compound & case & theory & remark & result \\
\hline
reaction Al(N(CH3)2)3* → Al(N(CH3)2)2* + N(CH3)2* on Al/Sc-terminated Al3Sc(111) precovered with 15.3 Al per nm² & slab area 2.03 × 10⁻¹⁴ cm² per cell & harmonic transition-state theory on optB88-vdW//rev-vdW-DF2 & the same calculation in rev-vdW-DF2 missed its lab check on clean surfaces' barriers; the surface itself rearranges; the layer rearranges into a higher form than its reference, and a lower one may exist; may be too fast, as any rise to the separated fragments isn't counted & log10 of the forward rate constant in s⁻¹ at 200 °C 4.3; log10 of the forward rate constant in s⁻¹ at 300 °C 5.9; log10 of the forward rate constant in s⁻¹ at 400 °C 7.0; log10 of the reaction probability per gas-surface collision at 300 °C 0.0 \\
Ir(acac)(CO)$_{2}$* → Ir(CO)$_{2}$* + acac* on Ir(111)/CO (5.6 CO per nm²) & 1.61 nm² cell, acac: acetylacetonate & harmonic transition-state theory on RPBE//rev-vdW-DF2 & DFT didn't follow the whole path; may be too fast, as any rise to the separated fragments isn't counted; the reactant is unbound in this method, so this means little & log10 of the forward rate constant in s⁻¹ at 200 °C -6.2; log10 of the forward rate constant in s⁻¹ at 300 °C -2.8; log10 of the forward rate constant in s⁻¹ at 400 °C -0.4 \\
the reaction MoH2Cp2* → MoH2(Cp)* + (Cp)* on Si-terminated tetragonal MoSi2(112) precovered with 3.0 (Cp) per nm² & 1.65 nm² cell & harmonic transition-state theory on RPBE//rev-vdW-DF2 & the saddle has no imaginary mode on a rigid slab; the search may have missed a lower arrangement of the layer; a lower path may have been missed; DFT didn't follow the whole path; may be too fast, as any rise to the separated fragments isn't counted; the reactant is unbound in this method, so this means little & log10 of the forward rate constant in s⁻¹ at 200 °C -3.9; log10 of the forward rate constant in s⁻¹ at 300 °C -0.8; log10 of the forward rate constant in s⁻¹ at 400 °C 1.5 \\
decomposition of chemisorbed or physisorbed CH$_{3}$O to surface-bound HCHO and H on Al/Ru-terminated RuAl(110) & - & harmonic transition-state theory on RPBE//rev-vdW-DF2 & - & log10 of the forward rate constant in s⁻¹ at 200 °C 5.7; log10 of the forward rate constant in s⁻¹ at 300 °C 6.8; log10 of the forward rate constant in s⁻¹ at 400 °C 7.7; log10 of the backward rate constant in site⁻¹ s⁻¹ at 300 °C and unit coverages 5.8 \\
reaction Ti(N(CH3)2)2Cl* → Ti(N(CH3)2)2* + Cl* on Si/Ti-terminated C54-TiSi2(131) (axes a < b < c) & - & harmonic transition-state theory on optB88-vdW//rev-vdW-DF2 & the same calculation in rev-vdW-DF2 missed its lab check on barriers; the barrier may be too low, as DFT didn't follow the whole path & log10 of the forward rate constant in s⁻¹ at 200 °C 3.9; log10 of the forward rate constant in s⁻¹ at 300 °C 5.6; log10 of the forward rate constant in s⁻¹ at 400 °C 6.8; log10 of the backward rate constant in site⁻¹ s⁻¹ at 300 °C and unit coverages 4.9 \\
CH$_{3}$C(CH$_{2}$)N* → CH$_{3}$C(CH)N* + H* on the Ni/Si-terminated NiSi(010) surface (lattice parameters b < a < c) & - & harmonic transition-state theory on optB88-vdW//rev-vdW-DF2 & the same calculation in rev-vdW-DF2 missed its lab check on barriers & log10 of the forward rate constant in s⁻¹ at 200 °C 1.5; log10 of the forward rate constant in s⁻¹ at 300 °C 3.6; log10 of the forward rate constant in s⁻¹ at 400 °C 5.0; log10 of the backward rate constant in site⁻¹ s⁻¹ at 300 °C and unit coverages 4.3 \\
the reaction NH3* → NH2* + H* on Ru(10-15) precovered with 1.2 dmpd per nm² & 1.69 nm² cell, dmpd: 2,4-dimethylpentadienyl & harmonic transition-state theory on RPBE//rev-vdW-DF2 & - & log10 of the forward rate constant in s⁻¹ at 200 °C 2.3; log10 of the forward rate constant in s⁻¹ at 300 °C 4.1; log10 of the forward rate constant in s⁻¹ at 400 °C 5.3; log10 of the backward rate constant in site⁻¹ s⁻¹ at 300 °C and unit coverages -0.7 \\
AlH(CH$_{3}$)Cl* → Al(CH$_{3}$)Cl* + H* on Al/Cu-terminated η2-CuAl(001) (axes b < c < a) & - & harmonic transition-state theory on r2SCAN+rVV10//rev-vdW-DF2 & the same calculation in rev-vdW-DF2 missed its lab check on barriers & log10 of the forward rate constant in s⁻¹ at 200 °C 4.4; log10 of the forward rate constant in s⁻¹ at 300 °C 6.0; log10 of the forward rate constant in s⁻¹ at 400 °C 7.1; log10 of the backward rate constant in site⁻¹ s⁻¹ at 300 °C and unit coverages 9.5; log10 of the reaction probability per gas-surface collision at 300 °C 0.0 \\
the reaction RhCp(CO)2* → Rh(cyclo[CCHCHCHCH])(CO)2* + H* on Rh(211) precovered with 11.2 H per nm² & 1.78 nm² cell & harmonic transition-state theory on optB88-vdW//rev-vdW-DF2 & the same calculation in rev-vdW-DF2 missed its lab check on clean surfaces' barriers; an adsorbate's ring lies on the surface, and has nearly left its metal; the barrier may be too low, as DFT didn't follow the whole path; DFT didn't follow the whole path; the saddle is mainly another motion than the bond's breaking; may be too fast, as any rise to the separated fragments isn't counted & log10 of the forward rate constant in s⁻¹ at 200 °C 6.1; log10 of the forward rate constant in s⁻¹ at 300 °C 7.4; log10 of the forward rate constant in s⁻¹ at 400 °C 8.3 \\
reaction Al(CH3CH(CH2)CH3)(iPr-amd)* → Al(iPr-amd)* + CH3CH(CH2)CH3* on Al/Cu-terminated θ-CuAl2(101) & iPr-amd: N,N'-diisopropylacetamidinate & harmonic transition-state theory on r2SCAN+rVV10//rev-vdW-DF2 & the same calculation in rev-vdW-DF2 missed its lab check on barriers & log10 of the forward rate constant in s⁻¹ at 200 °C 6.6; log10 of the forward rate constant in s⁻¹ at 300 °C 7.8; log10 of the forward rate constant in s⁻¹ at 400 °C 8.7; log10 of the backward rate constant in site⁻¹ s⁻¹ at 300 °C and unit coverages 10.1 \\
decomposition of chemisorbed or physisorbed CCHNH to surface-bound CCHN and H on Co/Si-terminated CoSi$_{2}$(110) & - & harmonic transition-state theory on r2SCAN+rVV10//rev-vdW-DF2 & the same calculation in rev-vdW-DF2 missed its lab check on barriers & log10 of the forward rate constant in s⁻¹ at 200 °C 1.1; log10 of the forward rate constant in s⁻¹ at 300 °C 3.3; log10 of the forward rate constant in s⁻¹ at 400 °C 4.8; log10 of the backward rate constant in site⁻¹ s⁻¹ at 300 °C and unit coverages 3.8 \\
reaction Mo((CH3)3CN)2(N(CH3)2)2(NH3)* → Mo((CH3)3CN)2(N(CH3)2)2(NH2)* + H* on Mo/N-terminated β-Mo2N(001) & - & harmonic transition-state theory on rev-vdW-DF2 & this method missed its lab check on barriers; the program warned about an electronic state; a much lower path may exist & log10 of the forward rate constant in s⁻¹ at 200 °C -10.6; log10 of the forward rate constant in s⁻¹ at 300 °C -6.3; log10 of the forward rate constant in s⁻¹ at 400 °C -3.3 \\
surface reaction CH$_{3}$CH$_{2}$I(ad) → CH$_{2}$CH$_{2}$I(ad) + H(ad) on ethylbenzene-modified Mo(110) (1.7 molecules nm⁻²) & 1.75 nm² cell, PhEt: ethylbenzene & harmonic transition-state theory on optB88-vdW//rev-vdW-DF2 & the same calculation in rev-vdW-DF2 missed its lab check on clean surfaces' barriers; the layer rearranges into a higher form than its reference, and a lower one may exist; the search may have missed a lower arrangement of the layer; the saddle is mainly another motion than the bond's breaking; may be too fast, as any rise to the separated fragments isn't counted; a reactant or product has no intact minimum; further bonds break past the saddle & log10 of the forward rate constant in s⁻¹ at 200 °C 10.1; log10 of the forward rate constant in s⁻¹ at 300 °C 10.5; log10 of the forward rate constant in s⁻¹ at 400 °C 10.8 \\
rearrangement of Hf(NH)Cl$_{4}$* into Hf(HCl)NCl$_{3}$* on the Hf/N termination of HfN(100) & - & harmonic transition-state theory on optB88-vdW//rev-vdW-DF2 & the same calculation in rev-vdW-DF2 missed its lab check on barriers; a lower path, on which other bonds change too, may exist; only an estimate, as no saddle converged & log10 of the forward rate constant in s⁻¹ at 200 °C -23.5; log10 of the forward rate constant in s⁻¹ at 300 °C -16.8; log10 of the forward rate constant in s⁻¹ at 400 °C -12.1; log10(k$_{rev}$/s⁻¹) at 300 °C 2.4 \\
the reaction Al(EtCp)Cl2* → AlCl2* + (EtCp)* on Al/Co-terminated CoAl(110) & - & harmonic transition-state theory on rev-vdW-DF2 & this method missed its lab check on barriers; an adsorbate's ring lies on the surface, and has nearly left its metal; the program warned about an electronic state & log10 of the forward rate constant in s⁻¹ at 200 °C 7.2; log10 of the forward rate constant in s⁻¹ at 300 °C 8.3; log10 of the forward rate constant in s⁻¹ at 400 °C 9.1 \\
AlFI* → AlF* + I* on the Al-terminated D0₂₃ ZrAl$_{3}$(110) surface & - & harmonic transition-state theory on optB88-vdW//rev-vdW-DF2 & the same calculation in rev-vdW-DF2 missed its lab check on barriers & log10 of the forward rate constant in s⁻¹ at 200 °C 11.0; log10 of the forward rate constant in s⁻¹ at 300 °C 11.4; log10 of the forward rate constant in s⁻¹ at 400 °C 11.6; log10 of the backward rate constant in site⁻¹ s⁻¹ at 300 °C and unit coverages 11.7 \\
dissociation of adsorbed Si$_{2}$H$_{6}$ into 2 adsorbed SiH$_{3}$ on the Si-terminated NbSi$_{2}$(10-12) surface precovered with 13.7 Si per nm² & slab area 1.53 × 10⁻¹⁴ cm² per cell & harmonic transition-state theory on optB88-vdW//rev-vdW-DF2 & the same calculation in rev-vdW-DF2 missed its lab check on clean surfaces' barriers; the layer has a lower arrangement that the search missed & log10 of the forward rate constant in s⁻¹ at 200 °C 0.9; log10 of the forward rate constant in s⁻¹ at 300 °C 2.7; log10 of the forward rate constant in s⁻¹ at 400 °C 4.1; log10 of the backward rate constant in site⁻¹ s⁻¹ at 300 °C and unit coverages -6.3; log10 of the reaction probability per gas-surface collision at 300 °C -7.9 \\
Al–acac bond scission in Al(acac)Cl2* yielding AlCl2* + acac* on Al-terminated NiAl(100) & acac: acetylacetonate & harmonic transition-state theory on RPBE//rev-vdW-DF2 & an adsorbate has partly split; DFT didn't follow the whole path & log10 of the forward rate constant in s⁻¹ at 200 °C 7.6; log10 of the forward rate constant in s⁻¹ at 300 °C 8.6; log10 of the forward rate constant in s⁻¹ at 400 °C 9.4 \\
reaction Ni(iPr-dad)* → Ni(CH3CH(CH3)NCHCHNC(CH3)CH3)* + H* on Al-terminated Ni2Al3(10-11) & iPr-dad: 1,4-diisopropyl-1,4-diazabutadiene & harmonic transition-state theory on rev-vdW-DF2 & this method missed its lab check on barriers & log10 of the forward rate constant in s⁻¹ at 200 °C 5.2; log10 of the forward rate constant in s⁻¹ at 300 °C 6.6; log10 of the forward rate constant in s⁻¹ at 400 °C 7.6; log10 of the backward rate constant in site⁻¹ s⁻¹ at 300 °C and unit coverages 6.9 \\
CH$_{3}$NH* dissociation into CH$_{3}$N* + H* on ScSi(010) (Sc/Si termination, c < a < b setting) & - & harmonic transition-state theory on r2SCAN+rVV10//rev-vdW-DF2 & the same calculation in rev-vdW-DF2 missed its lab check on barriers & log10 of the forward rate constant in s⁻¹ at 200 °C -3.3; log10 of the forward rate constant in s⁻¹ at 300 °C -0.6; log10 of the forward rate constant in s⁻¹ at 400 °C 1.4; log10 of the backward rate constant in site⁻¹ s⁻¹ at 300 °C and unit coverages 2.8 \\
*SiF$_{3}$CH$_{3}$ → *SiF$_{2}$CH$_{3}$ + *F over Pt(111) & - & harmonic transition-state theory on r2SCAN+rVV10//rev-vdW-DF2 & the same calculation in rev-vdW-DF2 missed its lab check on barriers & log10 of the forward rate constant in s⁻¹ at 200 °C 0.2; log10 of the forward rate constant in s⁻¹ at 300 °C 2.3; log10 of the forward rate constant in s⁻¹ at 400 °C 3.7; log10 of the backward rate constant in site⁻¹ s⁻¹ at 300 °C and unit coverages 11.3; log10 of the reaction probability per gas-surface collision at 300 °C -9.6 \\
surface reaction ZrF$_{4}$* + SiH$_{3}$* → ZrF$_{3}$* + SiH$_{3}$F* on the Si-terminated ZrSi$_{2}$(021) surface (axes c < a < b) & - & harmonic transition-state theory on rev-vdW-DF2 & this method missed its lab check on barriers; the saddle is only one stage's, and another may be higher; DFT didn't follow the whole path & log10 of the site-normalized forward rate constant in s⁻¹ at unit coverages, 200 °C -1.1; log10 of the site-normalized forward rate constant in s⁻¹ at unit coverages, 300 °C 1.4; log10 of the site-normalized forward rate constant in s⁻¹ at unit coverages, 400 °C 3.2; log10 of the backward rate constant in site⁻¹ s⁻¹ at 300 °C and unit coverages 7.9 \\
reaction Ni(CH2CHCH2)(Cp)* → Ni(CH2CHCH)(Cp)* + H* on Si-terminated NiSi2(111) precovered with 15.6 Ni per nm² & slab area 1.15 × 10⁻¹⁴ cm² per cell & harmonic transition-state theory on RPBE//rev-vdW-DF2 & may be too fast, as any rise to the separated fragments isn't counted & log10 of the forward rate constant in s⁻¹ at 200 °C 1.8; log10 of the forward rate constant in s⁻¹ at 300 °C 3.7; log10 of the forward rate constant in s⁻¹ at 400 °C 5.1; log10 of the reaction probability per gas-surface collision at 300 °C -11.3 \\
the reaction TiF4* → TiF3* + F* on Al-terminated γ-TiAl(110) precovered with 6.6 C2H5 per nm² & 1.37 nm² cell & harmonic transition-state theory on r2SCAN+rVV10//rev-vdW-DF2 & the same calculation in rev-vdW-DF2 missed its lab check on clean surfaces' barriers; the surface itself rearranges; the layer rearranges into a higher form than its reference, and a lower one may exist; may include a further rebuilding of the surface; the slab's lower magnetic state isn't used; may be too fast, as any rise to the separated fragments isn't counted & log10 of the forward rate constant in s⁻¹ at 200 °C 10.5; log10 of the forward rate constant in s⁻¹ at 300 °C 10.9; log10 of the forward rate constant in s⁻¹ at 400 °C 11.2 \\